{"formula": "SiH₃/Ru(101̄1)", "xc": "r2SCAN+rVV10//rev-vdW-DF2", "remark": "the same calculation in rev-vdW-DF2 missed its lab check; some starts fell apart, so it may be short-lived", "formation energy (reference species: SiH₄(g), H₂(g)) [eV]": -2.95}